Calculated properties

amorphous SiO<sub>2</sub> film surface with an areal OH density of 4.1/nm², reaction Ru(C6H6)(chd) → Ru(C6H6)* + chd (with further changes of bonds; Ru(C6H6)(chd) = (benzene)(1,3-cyclohexadiene)ruthenium), slab cell with a surface area of 1.45 nm² | r2SCAN+rVV10 (remark: not checked against measurements; one patch of a glass that a learned potential made; the slab has a lower form) | reaction energy including product desorption, relative to the separated reactants, with the surface annealed 1.05 eV
amorphous InGaZnO_x (In/Ga/Zn molar ratio 1/3/2), O atom (bonded to 2 In, 1 Ga and 1 Zn at 1.99 to 2.18 Å), quenched structure 3, no defects | HSE06 on r2SCAN geometries (remark: such values missed their lab check; a learned potential made the glass) | C_Q (e²qQ/h) of ¹⁷O -2.64 MHz
O<sub>2</sub>-for-S substitution in a free-standing octahedral (1T) PtS<sub>2</sub> monolayer | HSE (remark: such sites, shapes and spins missed their lab check) | total spin magnetization for charge state +1 1 Bohr magnetons | total spin magnetization for charge state 0 0.0 Bohr magnetons | total spin magnetization for charge state -1 1 Bohr magnetons
ligand substitution [Fe(H<sub>2</sub>O)<sub>6</sub>]²⁺ + C<sub>6</sub>H<sub>4</sub>N<sub>3</sub>⁻ ⇄ [Fe(C<sub>6</sub>H<sub>4</sub>N<sub>3</sub>)(H<sub>2</sub>O)<sub>5</sub>]⁺ + H<sub>2</sub>O in aqueous medium, ligand, in any protonation state: benzotriazole | PBE0-D3(BJ)/SMD//B3LYP-D4 with no outer waters (remark: the same calculation in ωB97M-V/SMD missed its lab check; the method's mean absolute error on like measurements is 8.8 log units) | log10 of the association constant at 25 °C 7.3
diffusion of the interstitial H in bulk MnP-type NiSi | GGA-PBEsol (remark: not checked against measurements) | barrier to migration 0.33 eV
diamond-cubic germanium, T = 300 K, BTE-RTA | r2SCAN + Boltzmann transport (3- and 4-phonon and isotope scattering) | frequency below which phonons contribute 10% of κ<sub>L</sub> 0.48 THz | frequency below which phonons contribute 50% of κ<sub>L</sub> 1.6 THz | frequency below which phonons contribute 90% of κ<sub>L</sub> 4.1 THz
Al<sub>2</sub>Y [No. 227], antisite mixing between the sublattices, long-range order parameter S = 0.01, with 1 fully ordered and 0 fully disordered | LDA on PBEsol geometries (remark: the lattice partly rebuilt itself on relaxing; a cell changed shape, which a film might not allow) | N(E<sub>F</sub>) 0.61 states/(eV atom) | total energy per atom referenced to the perfect lattice 0.273 eV/atom
CHCCHC* fragmentation step giving CCHC* + CH* on an Ir(111) slab | rev-vdW-DF2 (remark: not checked against measurements) | ΔE<sub>rxn</sub> (species adsorbed separately) -0.05 eV